DFT results

| Formula | Space group | Method | Remark | Result |
|---|---|---|---|---|
| rock salt indium arsenide | - | HISS | - | density of electronic states g(E) within roughly 0.4 eV on either side of the Fermi level 0.452 states/eV per atom |
| Ba2MnReO6 | I4/mmm | DFT-r2SCAN | doubtful | density of electronic states g(E) within roughly 0.4 eV on either side of the Fermi level 0.388 states/eV per atom; electron spin polarization in an energy window around EF -37.10 %; maximum local spin moment 4.174 Bohr magnetons |